Computed values

Q: What does PBEsol ΔSCF on r2SCAN+rVV10 geometries give for an N atom (in C5H8N2; bonded to 3 C; one of 2 alike) of reacted 1,3-dimethylimidazol-2-ylidene (turned into C5H8N2O (with O from the slab, with no bond to the surface)) on bare, unpassivated (111) Cu$_2$O (adsorption density 0.81 nm⁻²) (remark: not checked against measurements; another termination may be more stable; the surface is metastable, as it has a lower form; includes a rearrangement of the slab; other products may be lower; less sure, as electrons probably drifted into a level that the hole pulls down)?
A: The N 1s CLS relative to N with 3 C neighbors in the gaseous NHC IMe is 0.40 eV.

Q: What does r2SCAN give for Re solute atom at an Ag lattice site, coherent TB on (111), in silver (space group Fm-3m, no. 225)?
A: The Bader charge on Re at the site closest to the fault plane is 0.20 e, the d$_{NN}$(Re), site closest to fault plane is 2.879 Å, the Bader charge of Re far from the fault is 0.19 e, the nearest-neighbor distance of Re far from the fault is 2.878 Å and the V$_{rel}$ (far from the fault) is -2.0 Å3.

Q: What does ωB97X-D3(BJ) give for an intermediate of the gas-phase ligand exchange YCp3 + AlH3 → YHCp2 + AlH2Cp (singlet, with both the old and the new bonds)?
A: The r(Al–C) for the bond made in the reaction is 2.12 Å and the Mayer bond order for the aluminum–carbon bond established in the course of the reaction is 0.70.

Q: What does HISS + one-dimensional multiphonon theory with HSE06 coupling give for N on O's site in anatase TiO2 (space group I41/amd) (net spin 1 μB at charge +2 and 0 μB at charge +1, in a metastable form at charge +1) (remark: one charge is never the lowest (negative U); it has rearranged away from the named sites; a lower electronic state was found; one vibration describes it poorly; other routes probably dominate; depends on where the coupling is taken; such values missed their lab check badly, and real capture can be far faster)?
A: The direct multiphonon electron capture cross-section at 300 K, charge state +2 is 6.2e-17 cm².

Q: What does LDA on PBEsol geometries give for randomly placed Ti atoms on Mo sites in Mo (space group Im-3m) (25.0 per 100 lattice sites)?
A: The g(E$_F$), electronic density of states per atom at the Fermi level is 0.73 states/(eV atom).

Task: estimate the HSE06 on r2SCAN geometries result for B dopant on the C sublattice at the Si-core Lomer dislocation (pure edge) in silicon carbide (space group F-43m, no. 216) (Burgers vector 1/2⟨110⟩, line along ⟨110⟩, glide plane (001), core structure: 5/7 ring, one defect per 12.3 Å of line) (remark: the same calculation in r2SCAN missed its lab check in Si; the crystal between the cell's cores is strongly sheared).
Answer: defect–dislocation binding energy at E$_F$ = E$_V$ + 0.34 eV, positive for attraction 2.10 eV and defect–dislocation binding energy at E$_F$ = E$_V$ + 2.18 eV, positive for attraction 1.67 eV

Task: estimate the r2SCAN result for a single F atom inserted into amorphous W$_4$N (for 50% equilibrium filling of the most stable site under ideal F$_2$ gas, averaged over the simulated samples) (remark: not checked against measurements; a most stable site has a host atom moved to another place, and a lower one may have been missed; the glass itself settled at a site, which makes this unsure; a cell of the glass isn't fully settled; a learned potential made the glass).
Answer: common logarithm of the gas pressure p (bar) at 25 °C -71.9, common logarithm of the gas pressure p (bar) at 100 °C -55.6 and common logarithm of the gas pressure p (bar) at 400 °C -27.0

Task: estimate the r2SCAN+rVV10 with HSE06 band edges result for a $\mathrm{Fe_{i}}$ center in ordered Mg$_{0.5}$Zn$_{0.5}$Se (space group P-4m2, no. 115) (ordered alloy, under the most favorable growth conditions for the defect, Δμ_Fe = 0 eV relative to the elemental phase) (remark: a lower state may be missing; not checked against measurements).
Answer: defect formation energy at the valence band maximum (q = +2) -0.62 eV, defect formation energy at the valence band maximum (q = +1) 0.54 eV, defect formation energy at the valence band maximum (q = 0) 3.16 eV, defect formation energy at the valence band maximum (q = -1) 6.67 eV and formation energy (E$_F$ = E$_g$/2) 2.01 eV

Q: What does a mean-field microkinetic model on r2SCAN+rVV10//rev-vdW-DF2 (worse than guessing on published processes) give for thermal atomic layer deposition of Co on Co(0001) using bis(cyclopentadienyl)cobalt followed by O$_3$ (doses: 10 Pa for 2 s then 100 Pa for 10 s, with 5 s purges) (remark: this model missed its lab check; the growth of metal is probably false, as such processes give oxides; the model has no sink for the precursor's carbon, so any that stays limits growth; no growth of Co, with solid Co3O4 favoured; that may be false, as this functional puts deposition too far uphill)?
A: The net growth per cycle (GPC) of Co at 100 °C is 0.00 atoms/nm² and the net growth per cycle (GPC) of Co at 200 °C is 0.00 atoms/nm².

Q: What does rev-vdW-DF2 give for the conversion of adsorbed Cu(acac)2 into adsorbed Cu(acac) plus adsorbed acac on Al-terminated θ-CuAl$_2$(001) covered beforehand with 1.6 CH$_3$CH(CH$_2$)CH$_3$ per nm² (1.83 nm² cell, acac: acetylacetonate) (remark: the surface itself rearranges; counts from the reactant's rearranged layer)?
A: The copper-oxygen distance in the activated complex (bond being broken) is 2.29 Å, the magnitude of the TS imaginary frequency with the slab atoms held fixed is 40 cm-1, the Bader charge on the adsorbate in the transition state (net) is -3.65 e and the ZPE correction to E$_a$,fwd is -0.01 eV.

Q: What does r2SCAN+rVV10 give for the reaction B-O + HCl → B-Cl + H-O of one molecule with one B-O bond in BSG (Si$_{30}$B$_8$O$_{72}$, B:Si = 4:15) (at one 1.36 Å bond chosen for a low-energy saddle point, where the B under attack has 3 O neighbours and the leaving O has 1 B and 1 Si, its other bond lying at 138° to this one) (remark: the glass is a bond-switching model; the attacked bond doesn't fully break)?
A: The calculated transition-state band gap at Γ is 5.28 eV and the calculated HOMO–LUMO gap of the product cell at Γ is 5.28 eV.

Task: estimate the harmonic transition-state theory on optB88-vdW//rev-vdW-DF2 result for the reaction Hf(CH3O)(MeCp)2(CH3)(NH)* → Hf(CH3O)(MeCp)2(CH3)* + NH* on Hf/N-terminated HfN(100) (remark: the same calculation in rev-vdW-DF2 missed its lab check on barriers).
Answer: 200 °C forward rate constant, log10(k/s⁻¹) -5.2, 300 °C forward rate constant, log10(k/s⁻¹) -2.1, 400 °C forward rate constant, log10(k/s⁻¹) 0.0 and log10 of the reverse rate coefficient in s⁻¹ per surface site at 300 °C, for unit coverages of the reacting species -0.5